Calculated properties

Calculations on a neutral Bi atom on P's site in H-passivated GaP(001) with a 2×2 reconstruction (one H adsorbed on each dimer, 1.18 nm² slab cell) with rev-vdW-DF2//r2SCAN+rVV10 (remark: r2SCAN+rVV10 missed its lab check; includes a rearrangement of the surface) yield a segregation energy from the ninth atomic layer to the top atomic layer (a covered site) (negative if favourable) of -0.46 eV.